Simulation summary

hexagonal Nb4C2SbS in P-6m2 by r2SCAN => minimum niobium–carbon bond distance d_min 2.20 Å, minimum niobium–sulfur bond distance d_min 2.61 Å, minimum niobium–antimony bond distance d_min 2.92 Å